Calculated properties

Within PBEsol, BaSrB₂O₅ (#1) is found to have a K0 of 70 GPa.